- P diffusion along the Σ13 (31-40)[0001] symmetric tilt grain boundary in hcp Ru: DFT-PBEsol (remark: the same calculation in r2SCAN missed its lab check) migration barrier of the pair of substitutional P and a vacancy on Ru sites (along [0001]) 1.62 eV, migration barrier of the pair of substitutional P and a vacancy on Ru sites (along [5-720]) 2.80 eV, migration barrier of the P interstitial or interstitialcy (along [0001]) 1.69 eV, migration barrier of the P interstitial or interstitialcy (along [5-720]) 1.99 eV